At the rev-vdW-DF2 level, ring-opening reaction of cyclo[C(CH₂CH₃)(O)CHCHCHCH]* to adsorbed CH₃CH₂C(O)CHCHCHCH over Mo(110) (remark: this method missed its lab check) shows an E_a from the adsorbed reactant of 0.62 eV. At the PBEsol (partly with r2SCAN force constants) + T-matrix and Boltzmann transport level, the Rh_Si defect in 3C-silicon carbide [F-43m] (charge +1, no free-carrier scattering, 1e20 defects/cm³) (remark: the same calculation in r2SCAN missed its lab check on dopants that give free carriers; the defect's scattering is probably a little low; may not be converged in the phonon mesh; from a small supercell, whose images affect the defect strongly) shows a LTC at 300 K with the defect modelled solely by changes in interatomic force constants of 331 W m⁻¹ K⁻¹. At the r2SCAN-D4/SMD//B3LYP-D4 with no outer waters and a literature proton hydration energy level, the aqueous equilibrium [Ru(NH3)(H2O)5]³⁺ ⇌ [Ru(NH3)(OH)(H2O)4]²⁺ + H⁺ (remark: the same calculation in ωB97M-V/SMD missed its lab check; the method's mean absolute error on like measurements is 4.0 log units) shows a pKa value at 25 °C of -6.4. According to r2SCAN, the (Y_Hf + Si_Hf) complex in monoclinic hafnium oxide [P2₁/c] (charge -1, C1 symmetry) (remark: the structure may be metastable in r2SCAN) has an interatomic distance d_Si–O from the defect Si, averaged over 3 adjacent O atoms of 1.645 Å and a net μ_spin of 0 μB.